{"formula": "ferroelectric orthorhombic HfO2", "case": "Ti_Hf-Al_Hf complex, charge 0, spin 1/2, about C1 symmetry, nucleus: O with 1 Al at 1.88 Å, 1 Hf at 2.23 Å and 1 Ti at 2.70 Å, with the most spin", "xc": "HSE06", "remark": "a lower, rearranged state exists; the electron may be partly the host's own", "isotropic ¹⁷O hyperfine coupling a [MHz]": -49.0, "axial ¹⁷O hyperfine coupling b (A∥ = a + 2b) [MHz]": -114, "quadrupole coupling eQVzz/h of ¹⁷O [MHz]": -12.0, "field-gradient asymmetry η": 0.47, "net spin on the atom (in its Voronoi cell) [electrons]": 0.733, "net s spin on the atom (in its PAW sphere) [electrons]": 0.011}